First-principles data

formula & symmetry & method & mass density [g/cm3] & decomposition energy (negative if stable) [meV/atom] & cohesive energy E_c [eV/atom] \\
\hline
NaLa2IrO6 & P21/c & r2SCAN & 7.31 & -25 & 5.82 \\
Mg3MnTe4 & P-4m2 & r2SCAN+rVV10 & 4.04 & 3 & 3.27 \\